DFT results

Calculations on the first transition state (TS1) along the pathway by which HCl breaks the Sc–N bond of ScF2(H2O)-NHSc(OH)2(H2O) (a cluster representing ScN) in water (3 further explicit waters, etchant at 1 mol/L, its parts already together, a path on which the metal first binds the new group; at this point: Sc-Cl forms) with ωB97M-V/SMD//B3LYP-D4 yield a WBI of the Sc–N bond to the leaving group of 0.44, an IAO charge on the central Sc atom of 1.43 e, an IAO charge on the leaving N of -1.03 e and a Wiberg bond index (WBI) for the incipient Sc–Cl bond of 0.19.

With RPBE//rev-vdW-DF2, we obtain for the reaction Ir(C2H4)2(acac)* → Ir(C2H4)2* + acac* on Ir(111) precovered with 2.5 acac per nm² (1.61 nm² cell, acac: acetylacetonate) (remark: the barrier may be far too high, as the path may not begin at the reactant's lowest pose; it binds differently on the clean surface) a coverage-induced shift of the transition-state energy from its clean-surface value, both relative to the gas phase of 4.06 eV.

With RPBE//r2SCAN+rVV10, we obtain for the removal of one surface atom as GeI(g) on I-adsorbed Ge(100) (θ = 6.3 I/nm², clean starting surface: p(2×2), buckled dimers) (1.28 nm² surface cell) (remark: not checked against measurements; an upper bound) a ΔE_rem (minimum over sites found, any ligands supplied by the surface) of 2.43 eV.

Calculations on O vacancy with added H near the amorphous Al2O3/amorphous SiO2 interface (z = 1.7 Å into amorphous SiO2, with z = 0 at interface 1) with HISS (remark: one site in one model; the same calculation in HSE06 missed its lab check) yield an ε(+1/-1) − E_VBM, a-Al2O3 of 5.69 eV.

Calculations on a free-standing α-Al2O3(0001) slab (corundum, R-3c) with 7 cation layers (2×2 periodicity, unpassivated, La substituted for Al at 1 per 78 Å² cell in cation layer 1 from the surface, orientation indexed to a = 4.8 Å, b = 4.8 Å, c = 13.0 Å) with one-shot HSE06 on r2SCAN+rVV10 orbitals and geometries (remark: not checked against measurements; the k-mesh can miss a band edge) yield an ionization energy (IE) on the side nearer the dopant atoms of 5.83 eV and a VBM depth below the far-side vacuum level of 7.27 eV.

With harmonic transition-state theory on r2SCAN+rVV10//rev-vdW-DF2, we obtain for CH3CH2I* → C2H5* + I* on EtCp-precovered Rh(111) (1.9 EtCp/nm²) (surface cell area 1.57 nm²) (remark: the same calculation in rev-vdW-DF2 missed its lab check on clean surfaces' barriers; the slab's lower magnetic state isn't used) a log10 of the rate constant of the forward reaction in s⁻¹ at 200 °C of 9.6, a log10 of the rate constant of the forward reaction in s⁻¹ at 300 °C of 10.2, a log10 of the rate constant of the forward reaction in s⁻¹ at 400 °C of 10.7 and a base-10 logarithm of the per-site reverse rate constant in s⁻¹ at 300 °C and unit coverages of -1.6.

With DFT (r2SCAN), we obtain for vacancy-compensated Be-doped Pca2₁ Hf0.5Zr0.5O2, Be on 3.12% of cation sites and vacancies on 1.56% of O sites (-2% biaxial strain relative to the polar phase's (001) plane, lowest-energy orientation for this phase, one Zr16Hf15BeO63 SQS cell) (remark: not checked against measurements) a total energy relative to the ferroelectric orthorhombic (Pca2_1) film of -23.9 meV per formula unit.

With r2SCAN+rVV10, we obtain for an N atom (in C8H25N4Sn; bonded to H, 2 C and Sn) of reacted Sn(NMe2)4 (turned into C8H25N4Sn (with H from the slab, on Hf and O)) on hydroxylated (-111) surface of monoclinic HfO2 (2.3 terminal OH/nm², 2.3 bridging OH/nm², 2.3 H2O/nm²) (at a coverage of 0.76/nm²) (remark: other products may be lower) a N–H bond length of 1.02 Å, a N–C bond length of 1.47 Å, a N–Sn bond length of 2.47 Å and a height relative to the topmost heavy atom of the surface before adsorption of 1.2 Å.

Calculations on the Ti-H pair (Ti_Al–H_i) in w-aluminum nitride (charge -2, spin 1, about Cs symmetry, nucleus: Al with 4 N at 1.84 to 1.93 Å, 3.04 Å from the atom with the most spin, mean of 2 alike) with DD-PBE0 on HSE06 geometries yield an e²qQ/h of ²⁷Al of -6.23 MHz and a N↑ − N↓ in the atom's Voronoi cell of 0.028 electrons.

With r2SCAN+rVV10, we obtain for the reaction Ge-S + H2 → Ge-H + H-S of one molecule with one Ge-S bond in GeS2 in non-crystalline form (at one typical 2.26 Å bond of the attacked GeS4 unit, leaving S shared by 2 Ge with a bond angle of 83°, molecule adjacent prior to reaction) (remark: a learned potential made the glass) a r(Ge_attacked–S_leaving) of 2.26 Å, a distance between the attacked Ge and the attacking H of the molecule of 6.16 Å, a d(H_attacking–H_transferred) of 0.75 Å and a distance between the leaving-group sulfur and the transferring hydrogen of 4.46 Å.

Calculations on an O atom (bonded to 3 In and 1 Ga; 3.79 Å from the defect) at interstitial H (charge -1; as H on metal; nearest metals Ga at 1.6 Å, In at 2.3 Å, In at 3.0 Å, Ga at 3.4 Å and In at 3.5 Å) in amorphous In-Ga oxide (In:Ga = 3:1) with LAK on r2SCAN geometries (remark: such values missed their lab check; a learned potential made the glass; usually not the lowest form at this charge; includes a lasting rearrangement of the glass) yield a C_Q(¹⁷O) of -3.10 MHz.

Calculations on the vapor-phase conversion of Rh(CH2CHCH2)(CO) into RhH(CH2CHCH2)(GeH3)(CO) via GeH4 oxidative addition with collision theory for hard spheres 5 Å across (remark: not checked against measurements; no saddle was found, and the real rate may be far lower; may be far slower at low pressure) yield a log10 of an upper bound on the high-pressure-limit rate coefficient in cm³ molecule⁻¹ s⁻¹ at 100 °C of -9.5, a log10 of an upper bound on the high-pressure-limit rate coefficient in cm³ molecule⁻¹ s⁻¹ at 200 °C of -9.5, a log10 of an upper bound on the high-pressure-limit rate coefficient in cm³ molecule⁻¹ s⁻¹ at 300 °C of -9.4 and a log10 of an upper bound on the high-pressure-limit rate coefficient in cm³ molecule⁻¹ s⁻¹ at 400 °C of -9.4.